First-principles data

According to ωB97M-V/SMD//B3LYP-D4, the cleavage of the Si–N bond by aqueous F⁻ in the SiF₃-NHCH₃ cluster model of SiCN (3 additional explicit H₂O, etchant at 1 mol L⁻¹, associative reaction path) (remark: this method missed its lab check; the change with temperature is unreliable; ωB97M-V's Si-N barriers are far below those from measured etch rates) has a ΔG‡(80 °C, largest rise from reactants or any earlier minimum) of 42.8 kJ/mol and a log10 of the reaction rate per bond in 1/s from the Eyring equation at 80 °C with 1 M etchant of 6.5.
According to ωB97M-V/SMD//B3LYP-D4, the aqueous cleavage of the Si-N bond of Si(OPO(OH)2)(OH)2-NHSiH3 (a cluster model of nitride in phosphoric acid) by F⁻ with NH4⁺ (3 extra explicit H2O, [preassociated etchant] = 1 M, associative mechanism) (remark: this method missed its lab check; the change with temperature is unreliable; a deeper minimum may come first, from which it would be higher; ωB97M-V's Si-N barriers are far below those from measured etch rates) has a ΔG‡(80 °C, largest rise from reactants or any earlier minimum) of 38.3 kJ/mol and a log10 of the Eyring rate constant per bond (s⁻¹) at 80 °C and 1 M preassociated etchant of 7.2.
At the ωB97M-V/SMD//B3LYP-D4 level, Sn–N bond scission by H₃PO₄(aq) in the SnF₃-NHSn(OH)₃ cluster model of an oxidized Sn nitride surface (microsolvated by 3 extra waters, 1 mol/L etchant, metal binds the entering ligand first) (remark: this method missed its lab check; the change with temperature is unreliable; the metal has fewer neighbors than in many solids, so may react far more easily than its film; the metal may hold too few waters; ωB97M-V's barriers on metals are below measured ones; forms with a further bridge, which can be much lower, were left out) shows a ΔG‡(80 °C, largest rise from reactants or any earlier minimum) of 88.4 kJ/mol, a log10 of the reaction rate per bond in 1/s from the Eyring equation at 80 °C with 1 M etchant of -0.2, a ΔG‡(160 °C, largest rise from reactants or any earlier minimum) of 89.8 kJ/mol and a log10 of the reaction rate per bond in 1/s from the Eyring equation at 160 °C with 1 M etchant of 2.1.
At the ωB97M-V/SMD//B3LYP-D4 level, the reaction of H₃O⁺(aq) with the AlSb model cluster AlCl₂(H₂O)-SbH₂ that hydrolyzes the Al–Sb bond (3 extra explicit H2O, [etchant] = 1 M, hydrolysis pathway) (remark: this method missed its lab check; the change with temperature is unreliable; the metal has fewer neighbors than in many solids, so may react far more easily than its film; the metal may hold too few waters; ωB97M-V's barriers on metals are below measured ones) shows a ΔG‡(80 °C, largest rise from reactants or any earlier minimum) of 50.8 kJ/mol, a log10 of the reaction rate per bond in 1/s from the Eyring equation at 80 °C with 1 M etchant of 5.4, a ΔG‡(160 °C, largest rise from reactants or any earlier minimum) of 66.3 kJ/mol and a log10 of the reaction rate per bond in 1/s from the Eyring equation at 160 °C with 1 M etchant of 5.0.
At the ωB97M-V/SMD//B3LYP-D4 level, the cleavage of the Si–N bond by aqueous H₂PO₄⁻ in the Si(CH₂SiH₃)(OH)₂-NHSiH₃ cluster model of SiCN (3 additional explicit H₂O, etchant at 1 mol L⁻¹, associative reaction path) (remark: this method missed its lab check; the change with temperature is unreliable; ωB97M-V's Si-N barriers are far below those from measured etch rates) shows a ΔG‡(80 °C, largest rise from reactants or any earlier minimum) of 74.6 kJ/mol, a log10 of the reaction rate per bond in 1/s from the Eyring equation at 80 °C with 1 M etchant of 1.8, a ΔG‡(160 °C, largest rise from reactants or any earlier minimum) of 91.2 kJ/mol and a log10 of the reaction rate per bond in 1/s from the Eyring equation at 160 °C with 1 M etchant of 2.0.
At the ωB97M-V/SMD//B3LYP-D4 level, the aqueous cleavage of the Si-N bond of Si(OSiH3)2(NH2)-NHSiH3 (a cluster model of silicon oxynitride) by HO2⁻ (keeping its O-O bond) (3 additional explicit H₂O, etchant at 1 mol L⁻¹, associative reaction path) (remark: this method missed its lab check; the change with temperature is unreliable; probably overstates the barrier, as another protonated group would leave first; ωB97M-V's Si-N barriers are far below those from measured etch rates) shows a ΔG‡(80 °C, largest rise from reactants or any earlier minimum, incl. off-path) of 49.3 kJ/mol and a log10 of the reaction rate per bond in 1/s from the Eyring equation at 80 °C with 1 M etchant of 5.6.
According to ωB97M-V/SMD//B3LYP-D4, the aqueous cleavage of the Si-O bond of Si(C(CH3)3)(OH)2-OSiH3 (a cluster model of a low-k film or a silane's monolayer) by acid hydrolysis with H3O⁺ (3 additional explicit H₂O, etchant at 1 mol L⁻¹, associative reaction path) (remark: this method missed its lab check; the change with temperature is unreliable; probably too high, as the hydronium must stay beside the bond) has a ΔG‡(80 °C, largest rise from reactants or any earlier minimum) of 114.8 kJ/mol, a log10 of the reaction rate per bond in 1/s from the Eyring equation at 80 °C with 1 M etchant of -4.1, a ΔG‡(160 °C, largest rise from reactants or any earlier minimum) of 132.0 kJ/mol and a log10 of the reaction rate per bond in 1/s from the Eyring equation at 160 °C with 1 M etchant of -3.0.
At the ωB97M-V/SMD//B3LYP-D4 level, Si-H bond breaking of SiH(GeH₃)₂-H, modeling SiGe, through acid hydrolysis with H₃O⁺ in aqueous medium (3 additional explicit water molecules, 1 M etchant, direct pathway without adduct formation) (remark: this method missed its lab check; the change with temperature is unreliable; probably too high, as the hydronium must stay beside the bond) shows a ΔG‡(80 °C, largest rise from reactants or any earlier minimum) of 145.9 kJ/mol, a log10 of the reaction rate per bond in 1/s from the Eyring equation at 80 °C with 1 M etchant of -8.7, a ΔG‡(160 °C, largest rise from reactants or any earlier minimum) of 160.3 kJ/mol and a log10 of the reaction rate per bond in 1/s from the Eyring equation at 160 °C with 1 M etchant of -6.4.
According to ωB97M-V/SMD//B3LYP-D4, H₂O₂/NH₃ oxidation of the Ge-Ge bond in Ge(GeH₃)₃-GeH₃, a cluster model of germanium, in water (concerted oxidation pathway, 3 extra explicit waters, 1 mol L⁻¹ pre-associated etchant) (remark: this method missed its lab check; the change with temperature is unreliable; probably too high, as this functional overestimates saddles with a long O-O bond; ωB97M-V's barriers for Ge and SiGe are far above those from measured etch rates) has a ΔG‡(80 °C, largest rise from reactants or any earlier minimum) of 150.9 kJ/mol and a log10 of the Eyring rate constant per bond (s⁻¹) at 80 °C and 1 M preassociated etchant of -9.4.
At the ωB97M-V/SMD//B3LYP-D4 level, H₃O⁺-assisted cleavage of the Al–O bond by HF in water for the Al(OH)F(H₂O)-OAl(OH)₂(H₂O) cluster model of Al₂O₃ (extra explicit H2O: 3, etchant: 1 mol/L, preassociated, pathway: metal binds incoming ligand first) (remark: this method missed its lab check; the change with temperature is unreliable; the metal has fewer neighbors than in many solids, so may react far more easily than its film; the metal may hold too few waters; ωB97M-V's barriers on metals are below measured ones; forms with a further bridge, which can be much lower, were left out) shows a ΔG‡(80 °C, largest rise from reactants or any earlier minimum) of 37.6 kJ/mol and a log10 of the Eyring rate constant per bond (s⁻¹) at 80 °C and 1 M preassociated etchant of 7.3.
According to ωB97M-V/SMD//B3LYP-D4, the Ge–H oxidation reaction of GeH₃-H with the ClO⁻ ion in aqueous solution (concerted oxidation with 3 additional explicit waters, etchant concentration 1 mol L⁻¹) (remark: this method missed its lab check; the change with temperature is unreliable; B3LYP-D4 and ωB97M-V disagree, so the saddle may be misplaced; only the oxidant's O transfer was searched, and its Cl transfer may be much faster; ωB97M-V's barriers for Ge and SiGe are far above those from measured etch rates) has a ΔG‡(80 °C, largest rise from reactants or any earlier minimum) of 143.1 kJ/mol and a log10 of the reaction rate per bond in 1/s from the Eyring equation at 80 °C with 1 M etchant of -8.3.
At the ωB97M-V/SMD//B3LYP-D4 level, neutral hydrolysis in water of the Sn–O bond in the Sn silicate cluster model SnF₃–OSi(OH)₃ (hydrolytic cleavage in neat water with 3 additional explicit waters) (remark: this method missed its lab check; the change with temperature is unreliable; the metal has fewer neighbors than in many solids, so may react far more easily than its film; the metal may hold too few waters; ωB97M-V's barriers on metals are below measured ones; forms with a further bridge, which can be much lower, were left out) shows a ΔG‡(80 °C, largest rise from reactants or any earlier minimum) of 61.4 kJ/mol, a log10(k_Eyring/s⁻¹) per bond at 80 °C in pure water of 3.8, a ΔG‡(160 °C, largest rise from reactants or any earlier minimum) of 61.5 kJ/mol and a log10(k_Eyring/s⁻¹) per bond at 160 °C in pure water of 5.5.
At the ωB97M-V/SMD//B3LYP-D4 level, the cleavage of the Si–O bond by aqueous HF₂⁻ in the Si(OH)₂F-OSiH₃ cluster model of SiO₂ (4 additional explicit H₂O, etchant at 1 mol L⁻¹, associative reaction path) (remark: this method missed its lab check; the change with temperature is unreliable) shows a ΔG‡(80 °C, largest rise from reactants or any earlier minimum) of 39.2 kJ/mol and a log10 of the reaction rate per bond in 1/s from the Eyring equation at 80 °C with 1 M etchant of 7.1.
According to ωB97M-V/SMD//B3LYP-D4, the reaction of HCl with Al(OH)₂(H₂O)–NH₂ (model compound for AlN) that cleaves the Al–N linkage in aqueous solution (extra explicit H2O: 3, etchant: 1 mol/L, preassociated, pathway: metal binds incoming ligand first) (remark: this method missed its lab check; the change with temperature is unreliable; the metal has fewer neighbors than in many solids, so may react far more easily than its film; the metal may hold too few waters; ωB97M-V's barriers on metals are below measured ones) has a ΔG‡(80 °C, largest rise from reactants or any earlier minimum) of 42.9 kJ/mol and a log10 of the Eyring rate constant per bond (s⁻¹) at 80 °C and 1 M preassociated etchant of 6.5.
According to ωB97M-V/SMD//B3LYP-D4, hydrolysis of the Si–N bond in the silicon nitride cluster model Si(OH)₃-NHSiH₃ by water in aqueous solution (microsolvated with 1 extra H2O, in neat H2O, associative (via adduct)) (remark: this method missed its lab check; the change with temperature is unreliable; ωB97M-V's Si-N barriers are far below those from measured etch rates) has a ΔG‡(80 °C, largest rise from reactants or any earlier minimum) of 108.3 kJ/mol, a log10(k_Eyring/s⁻¹) per bond at 80 °C in pure water of -3.2, a ΔG‡(160 °C, largest rise from reactants or any earlier minimum) of 122.3 kJ/mol and a log10(k_Eyring/s⁻¹) per bond at 160 °C in pure water of -1.8.
According to ωB97M-V/SMD//B3LYP-D4, the aqueous cleavage of the Hf-O bond of Hf(OSiH3)2(OH)-OSiH3 (a cluster model of a silicate of Hf) by HF (3 further explicit waters, etchant at 1 mol/L, a path on which the metal first binds the new group) (remark: this method missed its lab check; the change with temperature is unreliable; the metal has fewer neighbors than in many solids, so may react far more easily than its film; the metal may hold too few waters; ωB97M-V's barriers on metals are below measured ones; forms with a further bridge, which can be much lower, were left out) has a ΔG‡(80 °C, largest rise from reactants or any earlier minimum) of 61.5 kJ/mol and a log10 of the reaction rate per bond in 1/s from the Eyring equation at 80 °C with 1 M etchant of 3.8.
According to ωB97M-V/SMD//B3LYP-D4, the aqueous oxidation of the Si-Ge bond of SiH2-Ge on an edge of a ten-atom cage cut from silicon and capped with H, as on a (100) face, with Si elsewhere (a cluster model of SiGe) by peracetic acid (concerted oxidation with 3 additional explicit waters, etchant concentration 1 mol L⁻¹) (remark: this method missed its lab check; the change with temperature is unreliable; a structure keeps a stray imaginary mode; ωB97M-V's barriers for Ge and SiGe are far above those from measured etch rates) has a ΔG‡(80 °C, largest rise from reactants or any earlier minimum) of 126.2 kJ/mol and a log10 of the reaction rate per bond in 1/s from the Eyring equation at 80 °C with 1 M etchant of -5.8.
According to ωB97M-V/SMD//B3LYP-D4, the aqueous cleavage of the Si-O bond of Si(OH)2-O in the ring Si(OH)2O(SiH2O)3 (a cluster model of SiO2) by HO2⁻ (keeping its O-O bond) (3 additional explicit H₂O, etchant at 1 mol L⁻¹, associative reaction path) (remark: this method missed its lab check; the change with temperature is unreliable) has a ΔG‡(80 °C, largest rise from reactants or any earlier minimum) of 59.2 kJ/mol and a log10 of the reaction rate per bond in 1/s from the Eyring equation at 80 °C with 1 M etchant of 4.1.
According to ωB97M-V/SMD//B3LYP-D4, the aqueous cleavage of the Si-C bond of Si(OH)3-CH2SiH3 (a cluster model of SiC or SiCO) by water (6 further explicit waters, in pure water, associative path) (remark: this method missed its lab check; the change with temperature is unreliable) has a ΔG‡(80 °C, largest rise from reactants or any earlier minimum) of 188.1 kJ/mol, a log10(k_Eyring/s⁻¹) per bond at 80 °C in pure water of -15.0, a ΔG‡(160 °C, largest rise from reactants or any earlier minimum) of 205.0 kJ/mol and a log10(k_Eyring/s⁻¹) per bond at 160 °C in pure water of -11.8.
At the ωB97M-V/SMD//B3LYP-D4 level, the aqueous oxidation of the Si-H bond of Si(SiH3)3-H (a cluster model of silicon) by HO2⁻ (no further explicit waters, etchant at 1 mol/L, multistep oxidation) (remark: this method missed its lab check; the change with temperature is unreliable; B3LYP-D4 and ωB97M-V disagree, so the saddle may be misplaced; probably too high, as this functional overestimates saddles with a long O-O bond; with so few waters the barrier may be far off) shows a ΔG‡(80 °C, largest rise from reactants or any earlier minimum) of 75.8 kJ/mol and a log10 of the reaction rate per bond in 1/s from the Eyring equation at 80 °C with 1 M etchant of 1.7.
According to ωB97M-V/SMD//B3LYP-D4, the Si(OH)F₂-GeH₃ + H₂O₂ reaction in water (Si–Ge bond oxidation, cluster model of SiGe) (3 extra explicit H2O, [etchant] = 1 M, multistep oxidation pathway) (remark: this method missed its lab check; the change with temperature is unreliable; ωB97M-V's barriers for Ge and SiGe are far above those from measured etch rates) has a ΔG‡(80 °C, largest rise from reactants or any earlier minimum) of 81.1 kJ/mol and a log10 of the reaction rate per bond in 1/s from the Eyring equation at 80 °C with 1 M etchant of 0.9.
At the ωB97M-V/SMD//B3LYP-D4 level, hydrolysis of the Ti–O bond in the TiO₂ cluster model Ti(OH)₃-OTi(OH)₃ by H2O in aqueous solution (hydrolytic cleavage in neat water with 4 additional explicit waters) (remark: this method missed its lab check; the change with temperature is unreliable; the metal has fewer neighbors than in many solids, so may react far more easily than its film; the metal may hold too few waters; ωB97M-V's barriers on metals are below measured ones; forms with a further bridge, which can be much lower, were left out) shows a ΔG‡(80 °C, largest rise from reactants or any earlier minimum) of 49.7 kJ/mol, a log10(k_Eyring/s⁻¹) per bond at 80 °C in pure water of 5.5, a ΔG‡(160 °C, largest rise from reactants or any earlier minimum) of 68.9 kJ/mol and a log10(k_Eyring/s⁻¹) per bond at 160 °C in pure water of 4.6.
According to ωB97M-V/SMD//B3LYP-D4, the aqueous cleavage of the Ge-O bond of Ge(GeH3)2(OH)-OGeH3 (a cluster model of germanium's native oxide) by HF with H3O⁺ (direct reaction with 1 M pre-associated etchant without forming an adduct, 3 extra explicit solvent waters) (remark: this method missed its lab check; the change with temperature is unreliable; a lower path may exist) has a ΔG‡(80 °C, largest rise from reactants or any earlier minimum, incl. off-path) of 23.9 kJ/mol and a log10 of the Eyring rate constant per bond (s⁻¹) at 80 °C and 1 M preassociated etchant of 9.3.
At the ωB97M-V/SMD//B3LYP-D4 level, the cleavage of the Hf–O bond by aqueous HF₂⁻ in the Hf(OH)₃-OHf(OH)₃ cluster model of HfO₂ (no additional explicit waters, 1 M etchant, path with the incoming group binding the metal first) (remark: this method missed its lab check; the change with temperature is unreliable; a lower path may exist; the metal has fewer neighbors than in many solids, so may react far more easily than its film; the metal may hold too few waters; with so few waters the barrier may be far off; ωB97M-V's barriers on metals are below measured ones; forms with a further bridge, which can be much lower, were left out) shows a ΔG‡(80 °C, largest rise from reactants or any earlier minimum) of 59.4 kJ/mol and a log10 of the reaction rate per bond in 1/s from the Eyring equation at 80 °C with 1 M etchant of 4.1.
At the ωB97M-V/SMD//B3LYP-D4 level, the cleavage of the Si–Br bond by water, assisted by HF, in the SiH(SiH₃)₂–Br cluster model of halogen-etched silicon in aqueous solution (3 additional explicit H₂O, etchant at 1 mol L⁻¹, associative reaction path) (remark: this method missed its lab check; the change with temperature is unreliable; counts from a minimum that may not be reached; rough, as its top isn't a saddle) shows a ΔG‡(80 °C, largest rise from reactants or any earlier minimum, incl. off-path) of 40.8 kJ/mol.
At the ωB97M-V/SMD//B3LYP-D4 level, the aqueous cleavage of the Si-Br bond of Si(SiH3)3-Br (a cluster model of silicon after a halogen's etch) by acid hydrolysis with H3O⁺ (4 further explicit waters, etchant at 1 mol/L, associative path) (remark: this method missed its lab check; the change with temperature is unreliable; rough, as its top isn't a saddle; probably too high, as the hydronium must stay beside the bond) shows a ΔG‡(80 °C, largest rise from reactants or any earlier minimum) of 58.6 kJ/mol, a log10 of the reaction rate per bond in 1/s from the Eyring equation at 80 °C with 1 M etchant of 4.2, a ΔG‡(160 °C, largest rise from reactants or any earlier minimum) of 74.0 kJ/mol and a log10 of the reaction rate per bond in 1/s from the Eyring equation at 160 °C with 1 M etchant of 4.0.
At the ωB97M-V/SMD//B3LYP-D4 level, HF attack on the germanium model cluster Ge(GeH₃)(OH)₂-GeH₃ with Ge–Ge bond rupture in aqueous solution (no explicit water beyond the model, etchant concentration 1 mol·L⁻¹, direct mechanism, no adduct formed) (remark: this method missed its lab check; the change with temperature is unreliable; ωB97M-V's barriers for Ge and SiGe are far above those from measured etch rates) shows a ΔG‡(80 °C, largest rise from reactants or any earlier minimum) of 182.0 kJ/mol and a log10 of the reaction rate per bond in 1/s from the Eyring equation at 80 °C with 1 M etchant of -14.1.
At the ωB97M-V/SMD//B3LYP-D4 level, the aqueous cleavage of the Si-H bond of SiH2(NH2)-H (a cluster model of hydrogen-rich nitride or polysilazane) by HF (3 additional explicit H₂O, etchant at 1 mol L⁻¹, associative reaction path) (remark: this method missed its lab check; the change with temperature is unreliable; probably overstates the barrier, as another protonated group would leave first) shows a ΔG‡(80 °C, largest rise from reactants or any earlier minimum) of 106.1 kJ/mol and a log10 of the reaction rate per bond in 1/s from the Eyring equation at 80 °C with 1 M etchant of -2.8.
At the ωB97M-V/SMD//B3LYP-D4 level, Si–C bond breaking by OH⁻ ions in aqueous solution for SiF₃–C₆H₅, a cluster model of an unexposed or plasma-treated low-k dielectric film (3 additional explicit H₂O, etchant at 1 mol L⁻¹, associative reaction path) (remark: this method missed its lab check; the change with temperature is unreliable) shows a ΔG‡(80 °C, largest rise from reactants or any earlier minimum) of 133.4 kJ/mol and a log10 of the reaction rate per bond in 1/s from the Eyring equation at 80 °C with 1 M etchant of -6.9.
According to ωB97M-V/SMD//B3LYP-D4, the cleavage of the Ge-H bond of GeH₂(SiH₃)-H (a cluster model of SiGe) by HF₂⁻ with NH₄⁺ in aqueous solution (direct reaction with 1 M pre-associated etchant without forming an adduct, 3 extra explicit solvent waters) (remark: this method missed its lab check; the change with temperature is unreliable; ωB97M-V's barriers for Ge and SiGe are far above those from measured etch rates) has a ΔG‡(80 °C, largest rise from reactants or any earlier minimum) of 140.6 kJ/mol and a log10 of the Eyring rate constant per bond (s⁻¹) at 80 °C and 1 M preassociated etchant of -7.9.
At the ωB97M-V/SMD//B3LYP-D4 level, Si–Si bond rupture in aqueous medium with HF as the etching species (silicon represented by the cluster Si(OH)₃–SiH₂F) (3 additional explicit H₂O, etchant at 1 mol L⁻¹, associative reaction path) (remark: this method missed its lab check; the change with temperature is unreliable) shows a ΔG‡(80 °C, largest rise from reactants or any earlier minimum) of 84.9 kJ/mol and a log10 of the reaction rate per bond in 1/s from the Eyring equation at 80 °C with 1 M etchant of 0.3.
At the ωB97M-V/SMD//B3LYP-D4 level, the reaction of HF with SiF₃–OSi(OH)₃ (model compound for SiO₂) that cleaves the Si–O linkage in aqueous solution (6 additional explicit H₂O, etchant at 1 mol L⁻¹, associative reaction path) (remark: this method missed its lab check; the change with temperature is unreliable) shows a ΔG‡(80 °C, largest rise from reactants or any earlier minimum) of 36.1 kJ/mol and a log10 of the reaction rate per bond in 1/s from the Eyring equation at 80 °C with 1 M etchant of 7.5.